Computed values

* orthorhombic stannous sulfide (Pnma), (011) facet: r²SCAN surface energy 0.26 J/m2
* orthorhombic La1 Pr1 Sn6 (Amm2): r²SCAN shear modulus 36 GPa, Young's modulus 89 GPa
* ZB gallium monoarsenide, neutral gallium vacancy (VGa): r²SCAN change of the net moment by a vacancy 0.00 μB
* triclinic Al1 Br6 Y1 (P-1): r²SCAN bulk modulus 6 GPa
* monoclinic Ag2 Ge1 Hg1 Se3 Te1 (Cm), (11-1) facet: r2SCAN+rVV10 (remark: perhaps lowered by a distortion) surface energy 0.38 J/m2
* hexagonal Cu1 Ge1 Sr1 (P6₃/mmc): r²SCAN formation energy -0.46 eV/atom
* monoclinic Fe1 O3 Sb1 (P2₁/c): r2SCAN+U formation energy -1.53 eV/atom
* orthorhombic Co1 Cu2 Ti1 (Pmmn), (010) facet: r²SCAN work function 4.76 eV
* tetragonal N2 Sb1 U2 (I4/mmm): r²SCAN net magnetic moment 0.60 μB/atom
* Ta2HgC (P-3m1): PBEsol density 15.65 g/cm³, energy above competing phases 52 meV/atom, states at Fermi level 0.39 per eV per atom
* monoclinic La1 Mo1 O4 (P2₁/c): r2SCAN+U largest atomic moment 0.47 μB, magnetisation 0.00 T, lead of parallel spins over the best other order -7 meV per magnetic atom
* monoclinic Ba1 N8 Si5 Sn1 (Cm), silicon-site boron (BSi): r2SCAN, against HSE06's band edges defect's donor level, below the conduction-band bottom 3.92 eV, defect's acceptor level, above the valence-band top 1.48 eV, defect's deepest level, from the nearer band edge 1.48 eV
* NaZnSnPS (R3m): HSE06 calculated least direct gap 2.50 eV
* orthorhombic La2 O5 Ti1 (Pnma), (010) facet: r²SCAN surface energy 0.84 J/m2
* monoclinic B3 W4 (C2/m), (20-1) facet: r²SCAN surface energy 2.97 J/m2
* Ca4Bi2O (Pnma): r²SCAN volume 28.3 Å³/atom
* monoclinic Cu6 Pd25 S14 Tl1 (Cm): r²SCAN volume 15.7 Å³/atom
* monoclinic hafnium pyroarsenate (P2₁), interstitial helium atom (Heᵢ): r²SCAN (remark: in a cell of 20 atoms) binding energy of one added He atom -0.04 eV, volume that one added He atom takes up 2.9 Å³
* YMo3O11 (P21): r2SCAN+U (remark: the magnetic order is undecided) net magnetic moment 0.07 μB/atom
* MgMo3S4 (P1): HSE06 calculated least direct gap 2.08 eV, calculated band gap with spin-orbit coupling 1.94 eV
* orthorhombic lanthanum orthoniobate (Pnma): r2SCAN+rVV10 formation energy -3.44 eV/atom
* monoclinic Br6 K3 Sc1 (P2₁/c): r2SCAN+rVV10 shear modulus 7 GPa, Young's modulus 18 GPa
* YAl(BO3)2 (R-3): r2SCAN+U, at the ground state's structure estimated depth of Ce³⁺'s 5d level below the conduction band 1.05 eV
* cubic H6 Ra2 Ru1 (Fm-3m): r2SCAN+rVV10 shear modulus 20 GPa, Young's modulus 53 GPa
* Hf3Si2N6 (R-3m): r²SCAN shear modulus 101 GPa, Young's modulus 236 GPa
* orthorhombic C1 Mo1 N3 Si2 (Pnma): r²SCAN bulk modulus 104 GPa
* hexagonal Al1 B4 Ta1 (P6/mmm): r²SCAN shear modulus 186 GPa, Young's modulus 443 GPa
* tetragonal lanthanum silver oxysulfide (P4/nmm): r2SCAN+rVV10 shear modulus 41 GPa, Young's modulus 105 GPa
* monoclinic Cu3 Ir8 Li4 Sb4 Sc3 Sn6 Zr7 (P2), (32-1) facet: r²SCAN (remark: may be polar) surface energy 1.55 J/m2
* monoclinic Ir1 Ni1 O6 Sr2 (P2₁/c): r2SCAN+U volume 12.2 Å³/atom
* L12 NiPd₃: r²SCAN volume 14.0 Å³/atom
* orthorhombic As1 Bi1 Sc3 (Pnma): r²SCAN (remark: the magnetic order is undecided) net magnetic moment 0.14 μB/atom